[ωB97M-V//ωB97X-D3(BJ)] GeH3(SiH3)⁻(g) → GeH2(SiH3)(g) + H⁻(g) (remark: not checked against measurements; the ion is at best metastable): ΔE_diss(0 K) = 2.25 eV
[ωB97M-V//ωB97X-D3(BJ)] the gas-phase dissociation Co(NMe2)⁺ → Co⁺ + NMe2 (remark: not checked against measurements): ΔE_diss(0 K) = 2.94 eV
[ωB97M-V//ωB97X-D3(BJ)] SiCl3(NSi2H6)⁻(g) → SiCl2(NSi2H6)(g) + Cl⁻(g) (remark: not checked against measurements): ΔE_diss(0 K) = 1.78 eV
[ωB97M-V//ωB97X-D3(BJ)] gas-phase dissociation Mg(NH2)(NEtMe)⁻ → Mg(NEtMe) + NH2⁻ (remark: not checked against measurements): ΔE_diss(0 K) = 3.14 eV